First-principles data

[r2SCAN+rVV10] P2S7 in P2_1/c, at 300 K: frequency below which phonons contribute 50% of κ_L = 37 cm⁻¹, frequency below which phonons contribute 90% of κ_L = 199 cm⁻¹
[r2SCAN meta-GGA] YAgGe in F-43m: √⟨u²⟩ per Cartesian component for Y at 0 K = 0.042 Å, √⟨u²⟩ per Cartesian component for Ag at 0 K = 0.042 Å, √⟨u²⟩ per Cartesian component for Ge at 0 K = 0.042 Å
[r2SCAN meta-GGA] Zr3NiO in Cmcm, at 600 K: frequency below which phonons contribute 50% of κ_L = 68 cm⁻¹, frequency below which phonons contribute 90% of κ_L = 147 cm⁻¹
[r2SCAN+rVV10] Rb2CoS2 in Ibam: calculated minimum vertical gap between the valence and conduction bands = 1.59 eV
[r2SCAN meta-GGA] Li2Ga2GeS6 in Fdd2, at 300 K: frequency at 50% cumulative lattice thermal conductivity for 100 nm grains = 45 cm⁻¹, frequency at 90% cumulative lattice thermal conductivity for 100 nm grains = 110 cm⁻¹
[r2SCAN meta-GGA] ordered Ga0.5Al0.5N in Pmc2_1: rms displacement of Ga along the a axis at 298 K = 0.056 Å, rms vibrational amplitude of Ga in the b direction at 298 K = 0.056 Å, 298 K rms displacement ⟨u_c²⟩^(1/2) of gallium atoms = 0.057 Å, rms displacement of Al along the a axis at 298 K = 0.056 Å, rms vibrational amplitude of Al in the b direction at 298 K = 0.056 Å, 298 K rms displacement ⟨u_c²⟩^(1/2) of aluminum atoms = 0.058 Å
[r2SCAN meta-GGA] MnIn2Cr2S6 in C2/m: vibrational Helmholtz free energy at 50 K = 34 meV atom⁻¹, vibrational Helmholtz free energy at 100 K = 31 meV atom⁻¹, vibrational Helmholtz free energy at 200 K = 15 meV atom⁻¹, vibrational Helmholtz free energy at 298 K = -13 meV atom⁻¹, vibrational Helmholtz free energy at 600 K = -138 meV atom⁻¹, vibrational Helmholtz free energy at 1000 K = -364 meV atom⁻¹
[r2SCAN+U] Na2CoCl4 in Pnma, at 300 K: frequency below which phonons contribute 50% of κ_L = 33 cm⁻¹, frequency below which phonons contribute 90% of κ_L = 90 cm⁻¹